Computed values

At the PBEsol on HSE06 bands + SOC level, holes in chalcopyrite AgAlS2 in I-42d (remark: At their thermal speed the carriers would travel less than 0.5 nm between collisions, so transport in bands, which the calculation assumes, doesn't hold) shows a total density-of-states effective mass at 300 K of 6.0 m0, an effective density of states (300 K) of 36 ×10¹⁹ per cm³, a modeled Seebeck coefficient at a carrier concentration of 1 × 10¹⁸ cm⁻³ and 300 K of 680 μV K⁻¹, a modeled maximum power factor at 300 K of 9.8 μW/(cm K²), an optical dielectric constant of 5.10 and a static dielectric constant ε0 of 7.6.